Calculations on ordered Mg0.25Cd0.75Te0.5S0.5 (Fmm2) with DFT-HSE06 yield an avg. distance from S to its 4 NNs of 2.572 Å.
Calculations on HgGaSbTe (R3m) with DFT-PBEsol yield a volume per atom of 31.3 Å^3/atom.
Calculations on ScInBiO2 (I4mm) with DFT-r2SCAN yield a lowest optical-branch frequency at the BZ center (negative for an imaginary mode) of -31.82 cm⁻¹.
With DFT-PBEsol, we obtain for Ga7As6Sb (I-4m2) a lowest optical-branch frequency at the BZ center (negative for an imaginary mode) of 41.77 cm⁻¹, an average lattice thermal conductivity at 300 K of 20.10 W/(m K), a lattice thermal conductivity perpendicular to the c axis at 300 K of 23.23 W/(m K) and an average κ_L at 300 K (isotopically pure) of 20.44 W/(m K).
With PET-MAD-S 1.6 (machine-learned potential), we obtain for K2AuH (R-3m) a B_0 of 14 GPa.
With DFT-HSE06, we obtain for intermetallic VMnGa2 (F-43m) (remark: doubtful: a missing or small moment may come from starting with too little spin, or none) a lowest optical-branch frequency at the BZ center (negative for an imaginary mode) of 78.34 cm⁻¹.
With DFT (LDA), we obtain for B2CSe (I-42d) a hole effective mass m_h* harmonically averaged over directions of 0.350 mₑ, a polycrystalline shear modulus in the Voigt-Reuss-Hill approximation of 192.3 GPa, a Young's modulus E in the Hill approximation of 441.7 GPa, a C11 of 422.0 GPa and a C12 of 78.51 GPa.
With DD-RSH-CAM, we obtain for AgGaS2 (R3m) a computed VBM–CBM gap of 1.95 eV. In the lab, AgGaS2 (I-42d) shows a band gap of 2.75 eV (298 K).